At the HSE06 level, Sc<sub>3</sub>Ag<sub>2</sub>RhGe<sub>3</sub> (#38) shows an E<sub>f</sub> of -0.78 eV atom⁻¹.
At the PBEsol level, the Ag<sub>W</sub> defect in hP12-tungsten diboride (#194) (1/16 substitution) shows a density of states N(E) averaged over approximately E<sub>F</sub> ± 0.4 eV of 0.258 states/eV per atom.
According to vdW-DF-cx, the Y<sub>La</sub> defect in LaAuSi (#187) (1/8 substitution) (remark: doubtful: it includes the strain energy of another functional's geometry) has a substitution energy of 0.09 eV.
According to PBEsol, Zn<sub>2</sub>Sn<sub>2</sub>NAs<sub>3</sub> (#1) has a unit-cell parameter a of 5.554 angstrom, a lattice parameter b of 5.618 angstrom, a cell length c of 6.750 angstrom, a volumetric mass density of 5.867 g/cm³, an average distance from each atom to its closest neighbor of 2.218 angstrom and a mean nearest-neighbour (NN) distance of nitrogen for a coordination number of 4 of 2.082 angstrom.
According to HISS, a CaPtP(11-20) slab (#187) (10.0 Å thick layer) (remark: doubtful) has a density of states N(E) averaged over approximately E<sub>F</sub> ± 0.2 eV of 0.240 states/eV per atom.
At the HSE06 level, rhombohedral As₁₄AuTe₂₀ (R3, #146) shows a calculated ε(lowest unoccupied) − ε(highest occupied) of 0.000 eV.
According to HSE06, BaTa<sub>6</sub>O<sub>16</sub> (#38) has a calculated largest eigenvalue gap in the neighborhood of the Fermi level of 3.761 eV and a calculated ε(lowest unoccupied) − ε(highest occupied) of 3.761 eV.
At the r2SCAN+rVV10 level, the (100) surface of MgNi6In5 (C2/m) (6.5 Å film) shows a WF of 4.62 eV.
According to PBEsol, TaMoRuCoRh<sub>4</sub> (#38) has an E<sub>f</sub> of -0.34 eV atom⁻¹.
At the HSE06 level, the (101) surface of Ca3Ga2O6 (I4/mmm) (11.1 Å film) shows a surface formation energy of 0.75 J/m².
At the BEEF-vdW level, As substituting for Si (site 1 of 5) in Ge8Si5C3 (Cm) (1 in 15) shows a density of states N(E) averaged over approximately E<sub>F</sub> ± 0.4 eV of 0.158 states/eV per atom.
According to BEEF-vdW, the Hg<sub>Zn</sub> defect in CdZnO<sub>2</sub> (#115) (1/8 substitution) has a substitution energy of 2.76 eV.
At the LDA level, the (001) surface of KAsF6 (C2/m) (12.6 Å film) (remark: doubtful: it includes the strain energy of another functional's geometry) shows a surface formation energy of 0.11 J/m².
According to r2SCAN, Y4FeGe8 (Pmm2) has a unit-cell parameter a of 3.951 angstrom, a lattice parameter b of 4.111 angstrom and a cell length c of 16.45 angstrom.
According to HSE06, the (110) surface of Pb2CdSeTe2 (C2/m) (12.5 Å film) has a surface formation energy of 0.14 J/m².
According to r2SCAN, a neutral Zn-on-Ga antisite in Hf6ZnGa2 (P-62m) (27-atom cell) has a density of states N(E) averaged over approximately E<sub>F</sub> ± 0.4 eV of 0.857 states/eV per atom.
At the vdW-DF-cx level, the neutral V<sub>In</sub> defect (12-fold site) in Sr<sub>2</sub>IrAuIn<sub>4</sub> (#38) (supercell of 32 atoms) shows a density of states N(E) averaged over approximately E<sub>F</sub> ± 0.4 eV of 0.510 states/eV per atom.
At the PET-OMAD-S (machine-learned potential) level, La12Ag2AuZn6Al3 (C2/m) (remark: doubtful: this method may have relaxed the cell to another structure than the given one) shows an E<sub>f</sub> of -0.41 eV atom⁻¹.
At the r2SCAN level, the neutral Br<sub>Pb</sub> defect in BaPbHgO<sub>2</sub>Br<sub>2</sub> (#8) (supercell size: 28 atoms, reference: pure elements) shows an E<sub>form</sub> of 4.24 eV.
At the r2SCAN level, the Si<sub>Ga</sub> defect in Pt<sub>2</sub>AgGa (#123) (1/8 substitution) shows a substitution energy of 0.11 eV.
At the PBEsol+SOC level, a La<sub>2</sub>CoPtO<sub>6</sub>(010) slab (#14) (5.8 Å thick layer) shows a net magnetization of 0.30 Bohr magnetons per atom.
According to r2SCAN, Zn substituting for Mg in MgGa2 (I4/mmm) (1 in 9) has a unit-cell parameter a of 3.011 angstrom, a cell length c of 11.99 angstrom, an average distance from the impurity site to the 12 nearest atoms of 2.933 angstrom and an atomic volume change ΔΩ/Ω<sub>0</sub> of -1.110 %.
According to MS-B86bl, a (110)-oriented film of BaGa<sub>2</sub>Al<sub>4</sub> (~9 Å thick, indexed on the ordered crystal's axes, outermost Ga replaced by Si) (remark: doubtful) has a density of states N(E) averaged over approximately E<sub>F</sub> ± 0.2 eV of 0.240 states/eV per atom.
According to r2SCAN, the neutral Sb<sub>Co</sub> defect (8-fold site) in Nb<sub>4</sub>Co<sub>5</sub>Sb<sub>5</sub> (#82) (supercell of 28 atoms) has a calculated largest eigenvalue gap in the neighborhood of the Fermi level of 0.446 eV and a calculated ε(lowest unoccupied) − ε(highest occupied) of 0.000 eV.